Calculated properties

Cu3ScTe4Zn (P-43m, No. 215) by r2SCAN+rVV10, with faces that a learned potential relaxed and DFT didn't => E_form of a 5 nm particle from MLFF-relaxed slabs not re-relaxed in DFT -0.335 eV/atom
AlBe2CuHgTe5 (C222, No. 21) by r²SCAN => calculated band gap 1.30 eV
lanthanum monosilicide (Cmcm, No. 63) by r²SCAN => modulus of elasticity in shear 45 GPa, Young's modulus 112 GPa
Hg10K6S20Tl3V (C2, No. 5) by HSE06 => calculated smallest valence-to-conduction band separation at the same k-point 1.82 eV